Simulation summary

1. CaNi$_{2}$P$_{2}$ in I4/mmm, tetragonal: r2SCAN+rVV10 density of states N(E) averaged over approximately E$_{F}$ ± 0.2 eV 0.422 states/eV per atom
2. Ge$_{2}$Zr in Fddd, orthorhombic: HSE density of states N(E) averaged over approximately E$_{F}$ ± 0.2 eV 0.290 states/eV per atom